| Compound | System | Method | Remark | Bader charge on the attacked P atom [e] | Bader charge of the double-bond O [e] | QTAIM charge of the molecule's attacking H atom [e] | Bader charge on the transferred H atom [e] |
|---|---|---|---|---|---|---|---|
| borophosphosilicate glass (BPSG) with 3 B and 2 P atoms per 14 Si atoms (Si<sub>28</sub>B<sub>6</sub>P<sub>4</sub>O<sub>75</sub> cell) | reaction P=O + H2 → P(H)-OH of one molecule with one P=O bond, at one 1.46 Å bond picked for a low transition state, with the attacked P bonded to O at 1.46, O at 1.56, O at 1.57 and O at 1.58 Å, and the double bond's O to 1 P, with the molecule beside it, before it reacts | r²SCAN+rVV10 | the glass is a bond-switching model | 3.74 | -1.47 | -0.06 | 0.06 |